## MoP (space group #187), Re_i migration
PBEsol on r2SCAN geometries results
remark: not checked against measurements
migration barrier (within the (001) plane): 0.71 eV
migration barrier (in all three dimensions): 1.20 eV
solution energy at the highest saddle (against bulk Re): 8.35 eV

## AlIr (space group #221), Cd diffusing by the vacancy mechanism, substituting for Ir, as a complex with a vacant Ir site
RPBE on r2SCAN geometries results
remark: not checked against measurements; an upper bound; activation energies built on it missed their lab check
migration barrier (in all three dimensions): 4.23 eV
top of the highest hop in which the guest moves (above the lowest guest-vacancy pair): 1.12 eV

## zinc-blende AlAs (space group F-43m), Zn migration by the interstitial mechanism, path: the lowest for long-range travel, charge 0
HSE06 results
remark: not checked against measurements
migration barrier: 1.08 eV

## diffusion of the W self-interstitial along the (103)[010] symmetric tilt grain boundary in C11b WSi2
r²SCAN results
remark: not checked against measurements; a path might leave an antisite behind; may depend on the cell's width
migration barrier (along [-301]): 4.17 eV
migration barrier in the easiest direction minus the bulk's: 0.74 eV
migration barrier in the easiest direction minus the bulk's, plus the segregation energy: -2.56 eV

## Nb4N3 (space group #139), Os diffusing by the vacancy mechanism, substituting for Nb, as a complex with a vacant Nb site
optB86b-vdW on r2SCAN geometries results
remark: not checked against measurements; activation energies built on it missed their lab check
migration barrier (within the (001) plane): 3.19 eV
upper bound on the migration barrier (in all three dimensions): 4.13 eV
top of the highest hop in which the guest moves (above the lowest guest-vacancy pair): 2.82 eV

## diffusion of the pair of substitutional Cu and a vacancy on Ru sites along the Σ9 (221)[1-10] symmetric tilt grain boundary in CsCl-type RuAl
RPBE results
remark: not checked against measurements
migration barrier (along [1-10]): 1.70 eV
migration barrier (along [11-4]): 2.76 eV
migration barrier in the easiest direction minus the bulk's: -0.41 eV
migration barrier in the easiest direction minus the bulk's, plus the segregation energy: -1.16 eV

## TiSi (space group #62), Co_i migration, axes b < c < a
RPBE on r2SCAN geometries results
remark: not checked against measurements
migration barrier (along [010]): 1.77 eV
migration barrier (in all three dimensions): 1.97 eV
solution energy at the highest saddle (against bulk Co): 3.25 eV

## W2C (space group #162), La diffusing by the vacancy mechanism, substituting for W, as a complex with a vacant W site
r²SCAN results
remark: not checked against measurements; activation energies built on it missed their lab check
migration barrier (within the (001) plane): 4.47 eV
upper bound on the migration barrier (in all three dimensions): 4.68 eV
top of the highest hop in which the guest moves (above the lowest guest-vacancy pair): 4.13 eV

## c-BN, Si_i migration, path: the lowest for long-range travel, charge +2
r²SCAN results
remark: not checked against measurements
migration barrier: 4.55 eV

## diffusion of the interstitial C along the (101)[010] symmetric tilt grain boundary in θ-CuAl2
r²SCAN results
remark: not checked against measurements; a lower structure of the clean boundary exists
migration barrier (along [010]): 2.01 eV
migration barrier (along [-101]): 2.01 eV
migration barrier in the easiest direction minus the bulk's: 1.16 eV
migration barrier in the easiest direction minus the bulk's, plus the segregation energy: 0.52 eV

## diffusion of the pair of substitutional Si and a vacancy on Ni sites along the Σ5 (310)[001] symmetric tilt grain boundary in CsCl-type NiAl
RPBE results
remark: not checked against measurements; a lower path may exist
migration barrier (along [001]): 0.80 eV

## diffusion of the pair of substitutional P and a vacancy on Si sites along the (112)[1-10] symmetric tilt grain boundary in C11b MoSi2
PBEsol results
remark: not checked against measurements
migration barrier (along [1-10]): 1.90 eV
migration barrier (along [11-1]): 2.59 eV
migration barrier in the easiest direction minus the bulk's: 1.07 eV
migration barrier in the easiest direction minus the bulk's, plus the segregation energy: -1.01 eV